crystal	case	theory	remark	result
β-Si₃N₄(0001) functionalized with 6.0 NH₂ and 6.0 NH per square nanometer	reaction N-SiHCl2* + NH2 → N-SiCl2* + NH3 (hydrogen abstraction by a radical; following N-H* + SiHCl3 → N-SiHCl2* + HCl; the grafted Si is bonded to one NH of the surface), cell area 1.50 nm²	HSE06-D3(BJ)//r2SCAN+rVV10	not checked against measurements	energy of reaction ΔE_r (reactants and products both separated) -0.91 eV; ΔE (separated reactants → adsorbed products, before desorption) -1.16 eV; volatile by-product desorption energy 0.25 eV
elementary step CH₃CH₂OH* → CH₂CH₂OH* + H* on F-covered Rh(111) with 9.9 preadsorbed F atoms per nm²	supercell area of 1.01 nm²	rev-vdW-DF2	not checked against measurements	ΔE_r (each adsorbed species calculated separately) 0.53 eV
dissociation of adsorbed ZrCl₃ into ZrCl₂* and Cl* on Al-terminated ZrAl₃(110) (D0₂₃ structure)	-	rev-vdW-DF2	this method puts whole depositions too far uphill	ΔE_r (each adsorbed species calculated separately) -0.16 eV
reaction AlH(N(CH₃)₂)* → Al(N(CH₃)₂)* + H* on Al-terminated NiAl(100)	-	r2SCAN+rVV10//rev-vdW-DF2	this method puts whole depositions too far uphill	ΔE_r (each adsorbed species calculated separately) -0.09 eV
decomposition of adsorbed Zn(C₂H₅)F to adsorbed ZnF and adsorbed C₂H₅ on the Pt(111) surface	-	r2SCAN+rVV10//rev-vdW-DF2	this method puts whole depositions too far uphill	ΔE_r (each adsorbed species calculated separately) -1.24 eV
CH₃Br* ⟶ CH₃* + Br* on the Si-terminated ZrSi₂(021) surface (c < a < b)	-	optB88-vdW//rev-vdW-DF2	not checked against measurements	ΔE_r (each adsorbed species calculated separately) -2.29 eV
vitreous CaMgSi₂O₆	reaction Ca-O + HF → Ca-F + H-O of one molecule with one Ca-O bond, single typical site, bond length 2.26 Å, first shell of target Ca: 6 O, of leaving O: 1 Si and 3 Ca, angles to the bond at O: 90°, 117°, 127°	r2SCAN+rVV10	this method missed its lab check on reaction energies; a learned potential made the glass; other bonds change too; the search is unsure in glasses with a metal; the molecule falls apart with no barrier; the attacked bond doesn't fully break; includes a lasting rearrangement of the glass	net reaction energy E_rxn (reference: molecule in vacuum and empty glass matrix, negative values favorable) -0.13 eV
reaction Cu(acac)* → Cu* + acac* on Al/Cu-terminated η2-CuAl(001) (axes b < c < a)	acac: acetylacetonate	RPBE//rev-vdW-DF2	this method puts whole depositions too far uphill	ΔE_r (each adsorbed species calculated separately) -0.35 eV
Cl–H bond scission in adsorbed HCl on Ru(0001) with a Cl precoverage of 6.9 × 10^14 cm⁻²	supercell area of 1.02 nm²	r2SCAN+rVV10//rev-vdW-DF2	not checked against measurements; an adsorbed state may be short-lived	ΔE_r (each adsorbed species calculated separately) -0.91 eV
formation of CH* and N* from adsorbed HCN on (010)-oriented ScSi with Sc/Si surface termination (Miller indices for c < a < b)	-	RPBE//rev-vdW-DF2	not checked against measurements	ΔE_r (each adsorbed species calculated separately) 0.04 eV
adsorbed SiH₃CH₃ splitting into adsorbed CH₃ and adsorbed SiH₃ on the Si-terminated (111) facet of CoSi₂, precovered with 6.3 CH₂CHCH₂ nm⁻²	supercell area of 1.12 nm²	rev-vdW-DF2	not checked against measurements; the surface itself rearranges; the layer rearranges into a higher form than its reference, and a lower one may exist; the search may have missed a lower arrangement of the layer	ΔE_r (each adsorbed species calculated separately) 0.97 eV
surface reaction CH₂CC(O)O(ads) + O(ads) → CHCC(O)O(ads) + OH(ads) on Ir(100)	-	r2SCAN+rVV10//rev-vdW-DF2	not checked against measurements	ΔE_r (each adsorbed species calculated separately) -0.23 eV
wurtzite ZnO(10-10), hydroxylated with 3.0 nm⁻² terminal OH, 3.0 nm⁻² bridging OH and 3.0 nm⁻² H₂O	reaction O-H* + AlCl3 → O-AlCl2* + HCl (first ligand exchange), 1.34 nm² supercell	rev-vdW-DF2//r2SCAN+rVV10	not checked against measurements	E(separated products, best site found) − E(separated reactants) -1.61 eV
H-terminated 4H-SiC(0001) (one H per surface Si atom)	etch step (*C)2SiF2 + HF(g) + H2O(g) → (*C)SiF3 + *CH + H2O(g) (HF breaking the Si-C back bond, with H2O as the proton's relay; once the site has reacted with 1 HF), cell area 0.98 nm²	RPBE//r2SCAN+rVV10	not checked against measurements; on the hexagonally stacked one of this polytype's two terraces; other bonds change too	energy of reaction for infinitely separated reactants and products -0.27 eV; energy of the adsorbed products relative to the separated reactants -0.23 eV
CH₃CH₂CH₂* → CH₃CHCH₂* + H* step on a θ-CuAl₂(101) slab with mixed Al/Cu termination	-	RPBE//rev-vdW-DF2	not checked against measurements	ΔE_r (each adsorbed species calculated separately) 0.89 eV
ALD surface step Ru(OH)* + H* → Ru* + H₂O* on the Al/Ru-terminated RuAl(110) slab	-	r2SCAN+rVV10//rev-vdW-DF2	this method puts whole depositions too far uphill; the slab's lower magnetic state isn't used	ΔE_r (each adsorbed species calculated separately) 1.04 eV
reaction NiO(tmeda)* → Ni(tmeda)* + O* on Ni(111)	tmeda: tetramethylethylenediamine	optB88-vdW//rev-vdW-DF2	this method puts whole depositions too far uphill	ΔE_r (each adsorbed species calculated separately) 0.03 eV
the reaction Si2H6* + Cl* → SiH3SiH2* + HCl* on Si-terminated NiSi2(111) precovered with 8.7 Cl per nm²	1.15 nm² cell	RPBE//rev-vdW-DF2	not checked against measurements; the surface itself rearranges; the layer rearranges into a higher form than its reference, and a lower one may exist	ΔE_r (each adsorbed species calculated separately) 0.96 eV
amorphous GeSe2	reaction Ge-Se + H2S → Ge-SH + H-Se of one molecule with one Ge-Se bond, at one 2.36 Å bond picked as typical, with the attacked Ge bonded to 4 Se, and the leaving Se to 2 Ge at an angle of 102° to the bond	r2SCAN+rVV10	this method missed its lab check on reaction energies; a learned potential made the glass	net reaction energy E_rxn (reference: molecule in vacuum and empty glass matrix, negative values favorable) 0.58 eV
reaction HfCp2* + H* → Hf(Cp)* + CpH* on Si-terminated HfSi(210) (axes b < c < a)	-	optB88-vdW//rev-vdW-DF2	this method puts whole depositions too far uphill	ΔE_r (each adsorbed species calculated separately) 0.41 eV
reaction Ni(EtCp)* → Ni(cyclo[C(CHCH3)CHCHCHCH])* + H* on Al-terminated Ni2Al3(10-11)	-	rev-vdW-DF2	this method puts whole depositions too far uphill	ΔE_r (each adsorbed species calculated separately) -0.17 eV
low-k organosilicate glass (SiCOH) with a 1:1 CH3:Si ratio (Si₂₂C₂₂O₃₃H₆₆ supercell)	reaction Si-CH3 + H2S → Si-SH + CH4 of one molecule with one Si-CH3 bond, lowest value found among bonds of this type	r2SCAN on r2SCAN+rVV10 geometries	the same calculation in r2SCAN+rVV10 missed its lab check on reaction energies; the glass is a bond-switching model	reaction energy E_rxn (w.r.t. the isolated molecule and bare glass, by-product outgassed, negative if downhill) -0.77 eV
amorphous SiC:H with a hydrogen content of 42 at.% (simulation cell Si₄₀C₄₄H₆₀)	reaction Si-CH3 + HBr → Si-Br + CH4 of one molecule with one Si-CH3 bond, one scissile bond of 1.88 Å picked for a low-energy TS, attacked Si centre bearing 4 C, departing C bearing 3 H and 1 Si at 106°, 108° and 120° to the scissile bond	r2SCAN on r2SCAN+rVV10 geometries	the same calculation in r2SCAN+rVV10 missed its lab check on reaction energies; the glass is a bond-switching model	reaction energy E_rxn (w.r.t. the isolated molecule and bare glass, by-product outgassed, negative if downhill) -1.21 eV
O-transfer step from adsorbed CH₃N(CH₃)CH₂CH(O)N(CH₃)CH₃ to the Co(0001) surface, CH₃N(CH₃)CH₂CH(O)N(CH₃)CH₃* → CH₃N(CH₃)CH₂CHN(CH₃)CH₃* + O*	-	rev-vdW-DF2	not checked against measurements	ΔE_r (each adsorbed species calculated separately) -0.33 eV